Computed values

1. neutral Si–N hydrolysis of Si(NH₂)₂(OH)-NHSiH₃ (Si3N4 cluster model) in water, associative mechanism, in pure water, 4 extra water molecules treated explicitly: ωB97M-V/SMD//B3LYP-D4 (remark: this method missed its lab check; ωB97M-V's Si-N barriers are far below those from measured etch rates) gas-phase electronic component of the free-energy barrier at 25 °C 57.5 kJ/mol, contribution of implicit solvation to the free energy of activation at 25 °C -60.5 kJ/mol, ZPE part of the Gibbs barrier (25 °C) 7.6 kJ/mol, thermal enthalpy term in the activation free energy at 25 °C -5.6 kJ/mol, −TΔS contribution to ΔG‡ at 25 °C 59.3 kJ/mol
2. Si-O bond-breaking step in wet etching of Al silicate by aqueous HF (cluster model SiF₃-OAl(OH)₂(H₂O)), associative pathway, 3 additional explicit waters, etchant concentration 1 mol/L: ωB97M-V/SMD//B3LYP-D4 (remark: this method missed its lab check; the metal has fewer neighbors than in many solids, so may react far more easily than its film; the metal may hold too few waters; forms with a further bridge, which can be much lower, were left out) gas-phase electronic component of the free-energy barrier at 25 °C -15.3 kJ/mol, contribution of implicit solvation to the free energy of activation at 25 °C 47.2 kJ/mol, ZPE part of the Gibbs barrier (25 °C) 1.9 kJ/mol, thermal enthalpy term in the activation free energy at 25 °C -4.8 kJ/mol, −TΔS contribution to ΔG‡ at 25 °C 10.0 kJ/mol
3. aqueous cleavage of the Si-O bond of SiH(SiH3)2-OH (a cluster model of silicon) by acid hydrolysis with H3O⁺, associative pathway, 3 additional explicit waters, etchant concentration 1 mol/L: ωB97M-V/SMD//B3LYP-D4 (remark: this method missed its lab check; probably too high, as the hydronium must stay beside the bond) gas-phase electronic component of the free-energy barrier at 25 °C -43.7 kJ/mol, contribution of implicit solvation to the free energy of activation at 25 °C 38.9 kJ/mol, ZPE part of the Gibbs barrier (25 °C) 4.5 kJ/mol, thermal enthalpy term in the activation free energy at 25 °C -2.1 kJ/mol, −TΔS contribution to ΔG‡ at 25 °C 56.0 kJ/mol
4. Si–N bond cleavage by F⁻ in the silicon nitride cluster model Si(NH₂)₃-NH₂ in aqueous solution, no added explicit waters, c(etchant) = 1 mol dm⁻³, via an associative pathway: ωB97M-V/SMD//B3LYP-D4 (remark: this method missed its lab check; with so few waters the barrier may be far off; ωB97M-V's Si-N barriers are far below those from measured etch rates) gas-phase electronic component of the free-energy barrier at 25 °C -51.8 kJ/mol, contribution of implicit solvation to the free energy of activation at 25 °C 143.6 kJ/mol, ZPE part of the Gibbs barrier (25 °C) -7.4 kJ/mol, thermal enthalpy term in the activation free energy at 25 °C 2.3 kJ/mol, −TΔS contribution to ΔG‡ at 25 °C 17.1 kJ/mol
5. NH₂O⁻ attack in aqueous solution that breaks the Si–Si bond of SiF₂-Si on a (100)-type edge of a ten-atom silicon cage passivated with hydrogen, associative pathway, 3 additional explicit waters, etchant concentration 1 mol/L: ωB97M-V/SMD//B3LYP-D4 (remark: this method missed its lab check) gas-phase electronic component of the free-energy barrier at 25 °C 31.6 kJ/mol, contribution of implicit solvation to the free energy of activation at 25 °C -2.4 kJ/mol, ZPE part of the Gibbs barrier (25 °C) -0.5 kJ/mol, thermal enthalpy term in the activation free energy at 25 °C -2.0 kJ/mol, −TΔS contribution to ΔG‡ at 25 °C 4.9 kJ/mol
6. aqueous hydrolysis of Si(OH)₂F-OH at the Si–O linkage, associative mechanism, in pure water, 3 extra water molecules treated explicitly: ωB97M-V/SMD//B3LYP-D4 (remark: this method missed its lab check) gas-phase electronic component of the free-energy barrier at 25 °C -5.9 kJ/mol, contribution of implicit solvation to the free energy of activation at 25 °C 4.9 kJ/mol, ZPE part of the Gibbs barrier (25 °C) 9.7 kJ/mol, thermal enthalpy term in the activation free energy at 25 °C -7.8 kJ/mol, −TΔS contribution to ΔG‡ at 25 °C 58.6 kJ/mol
7. the aqueous cleavage of the Al-N bond of Al(OH)2(H2O)-NHAl(OH)2(H2O) (a cluster model of AlN) by HBr, 3 further explicit waters, etchant at 1 mol/L, its parts already together, a path on which the metal first binds the new group: ωB97M-V/SMD//B3LYP-D4 (remark: this method missed its lab check; the metal has fewer neighbors than in many solids, so may react far more easily than its film; the metal may hold too few waters; ωB97M-V's barriers on metals are below measured ones; forms with a further bridge, which can be much lower, were left out) gas-phase electronic component of the free-energy barrier at 25 °C 71.3 kJ/mol, contribution of implicit solvation to the free energy of activation at 25 °C 7.3 kJ/mol, ZPE part of the Gibbs barrier (25 °C) -1.9 kJ/mol, thermal enthalpy term in the activation free energy at 25 °C -1.4 kJ/mol, −TΔS contribution to ΔG‡ at 25 °C 2.8 kJ/mol
8. the aqueous oxidation of the Si-Si bond of SiH2-Si on an edge of a ten-atom cage cut from silicon and capped with H, as on a (100) face (a cluster model of silicon) by H2SO5, 3 further explicit waters, etchant at 1 mol/L, its parts already together, one-step oxidation: ωB97M-V/SMD//B3LYP-D4 (remark: this method missed its lab check) gas-phase electronic component of the free-energy barrier at 25 °C 194.6 kJ/mol, contribution of implicit solvation to the free energy of activation at 25 °C -103.2 kJ/mol, ZPE part of the Gibbs barrier (25 °C) -3.7 kJ/mol, thermal enthalpy term in the activation free energy at 25 °C 1.5 kJ/mol, −TΔS contribution to ΔG‡ at 25 °C 53.6 kJ/mol
9. the aqueous cleavage of the Si-N bond of SiF3-N(SiH3)2 (a cluster model of silicon nitride) by H3PO4, 2 further explicit waters, etchant at 1 mol/L, associative path: ωB97M-V/SMD//B3LYP-D4 (remark: this method missed its lab check; ωB97M-V's Si-N barriers are far below those from measured etch rates) gas-phase electronic component of the free-energy barrier at 25 °C -87.0 kJ/mol, contribution of implicit solvation to the free energy of activation at 25 °C 69.1 kJ/mol, ZPE part of the Gibbs barrier (25 °C) 3.0 kJ/mol, thermal enthalpy term in the activation free energy at 25 °C 2.9 kJ/mol, −TΔS contribution to ΔG‡ at 25 °C 49.0 kJ/mol
10. the aqueous cleavage of the Si-Ge bond of Si(OH)F2-GeH3 (a cluster model of SiGe) by HF2⁻, 3 further explicit waters, etchant at 1 mol/L, associative path: ωB97M-V/SMD//B3LYP-D4 (remark: this method missed its lab check; ωB97M-V's barriers for Ge and SiGe are far above those from measured etch rates) gas-phase electronic component of the free-energy barrier at 25 °C 52.0 kJ/mol, contribution of implicit solvation to the free energy of activation at 25 °C -7.1 kJ/mol, ZPE part of the Gibbs barrier (25 °C) -4.6 kJ/mol, thermal enthalpy term in the activation free energy at 25 °C -3.6 kJ/mol, −TΔS contribution to ΔG‡ at 25 °C 6.1 kJ/mol
11. HF₂⁻-mediated Sc–N bond scission in the ScN model cluster Sc(OH)F(H₂O)-NHSc(OH)₂(H₂O) in water, explicit solvation by 3 further H2O, 1 mol dm⁻³ etchant, mechanism in which the metal first coordinates the new ligand: ωB97M-V/SMD//B3LYP-D4 (remark: this method missed its lab check; the metal has fewer neighbors than in many solids, so may react far more easily than its film; the metal may hold too few waters; ωB97M-V's barriers on metals are below measured ones; forms with a further bridge, which can be much lower, were left out) gas-phase electronic component of the free-energy barrier at 25 °C 82.6 kJ/mol, contribution of implicit solvation to the free energy of activation at 25 °C -28.6 kJ/mol, ZPE part of the Gibbs barrier (25 °C) -9.3 kJ/mol, thermal enthalpy term in the activation free energy at 25 °C -1.7 kJ/mol, −TΔS contribution to ΔG‡ at 25 °C 5.6 kJ/mol
12. the aqueous cleavage of the Ga-P bond of Ga(OH)2(H2O)-PH2 (a cluster model of GaP) by HF, 3 further explicit waters, etchant at 1 mol/L, direct path with no adduct: ωB97M-V/SMD//B3LYP-D4 (remark: this method missed its lab check; the metal has fewer neighbors than in many solids, so may react far more easily than its film; the metal may hold too few waters; ωB97M-V's barriers on metals are below measured ones) gas-phase electronic component of the free-energy barrier at 25 °C 127.9 kJ/mol, contribution of implicit solvation to the free energy of activation at 25 °C -36.9 kJ/mol, ZPE part of the Gibbs barrier (25 °C) -16.0 kJ/mol, thermal enthalpy term in the activation free energy at 25 °C -0.2 kJ/mol, −TΔS contribution to ΔG‡ at 25 °C 0.6 kJ/mol